Compound & Space group & System & measured & Theory & Remark & Magnetic moment [μB per atom] \\
\hline
Cs$_{2}$CrV$_{2}$O$_{8}$ & Pba2 & - & - & r²SCAN & - & 0.15 \\
TiV$_{3}$O$_{8}$ & Pm & - & - & GGA-PBEsol & - & 0.25 \\
Ca$_{2}$Co$_{3}$Cd & R$\bar{3}$m & magnetic configuration: parallel & - & HSE & - & 0.79 \\
CoNiAg2 & P-6m2 & - & - & DFT-LDA & - & 0.48 \\
Fe5GaIn2 & P4/mmm & at 15 GPa & - & GGA-PBEsol & - & 1.06 \\
MnAu$_{2}$ & I4/mmm & - & saturation moment per atom 1.16 μB (in a saturating field, field-induced ferromagnetic state, above 20 kOe) & r²SCAN & - & 1.40 \\
UNi2B2C & I4/mmm & +1.5% uniaxial strain along [110] & - & BEEF-vdW & - & 0.00 \\
FeAsO4 & C2 & on the lattice of FePO4 & - & LC-ωPBE & - & 0.00 \\
U$_{2}$N$_{2}$Te & I4/mmm & +3.6% shear, axes [100] and [001] & - & DFT-LDA & - & 0.79 \\
FePdNi & I4mm & - & - & HSE & - & 1.46 \\
MnGe$_{4}$S$_{5}$ & I4 & antiferromagnetic order between adjacent (001) planes & - & HSE & - & 0.00 \\
CaRuO4 & I41/amd & -3% biaxial strain in the (001) plane & - & HSE & - & 0.00 \\
Nb$_{7}$Ni & Im$\bar{3}$m & at the lattice parameters of V$_{7}$Ni & - & DFT-LDA & - & 0.00 \\
HfVSe$_{2}$Te$_{2}$ & P3m1 & at p = 1.5 GPa & - & HSE & - & 0.25 \\
Co$_{2}$Pd$_{3}$Ni$_{3}$ & Pm & - & - & rev-vdW-DF2 & - & 0.84 \\
Ag2MnF6 & C2/m & - & - & HSE & - & 0.33 \\
NiTaF$_{6}$ & C2/m & at the lattice parameters of PdTaF$_{6}$ & - & r²SCAN+rVV10 & - & 0.12 \\
Mn3FeNi12 & Im-3m & - & - & N12 & - & 1.16 \\
ErAsO$_{4}$ & I4$_{1}$/a & - & - & HSE & - & 0.50 \\
Co$_{2}$Pd$_{3}$Fe & Pmm2 & uniaxially strained by -0.5% along [001] & - & r²SCAN & - & 1.34 \\
PtPd$_{3}$Fe$_{4}$ & I4/mmm & antiferromagnetic order between adjacent (001) planes & - & r²SCAN & - & 0.00 \\
Ba$_{2}$MnP$_{2}$O$_{8}$ & C2/m & under biaxial strain of +1.6% in the (001) plane & - & r²SCAN & - & 0.38 \\
TaW$_{4}$CrN$_{6}$ & P$\bar{6}$m2 & - & - & r²SCAN & - & 0.28 \\
Sr2CaCoS6 & P21/c & on the lattice of Sr2CaIrS6 & - & r²SCAN+rVV10 & - & 0.10 \\
ZrNbCr$_{2}$Ge$_{2}$ & P4mm & - & - & r²SCAN & - & 0.32 \\
NpGa$_{3}$ & P4/mmm & uniaxially strained by +2.25% along [110] & - & DFT-LDA & not the ground state & 0.00 \\
CsUAuTe$_{3}$ & Cmcm & - & - & r²SCAN & - & 0.33 \\
MnFe5In4 & P4/mmm & - & - & HSE12 & - & 1.78 \\
Co$_{4}$AgAl$_{5}$ & P4/mmm & - & - & HSE03 & - & 0.32 \\
CoAu$_{2}$Ga$_{2}$ & P3m1 & - & - & GGA-PBEsol & - & 0.14 \\
CoNi3Al2 & Pmmm & spins up-up-down & - & DFT-LDA & - & 0.09 \\
Pb$_{2}$NiF$_{6}$ & P$\bar{3}$m1 & at the lattice parameters of Ba$_{2}$NiF$_{6}$ & - & HSE & - & 0.22 \\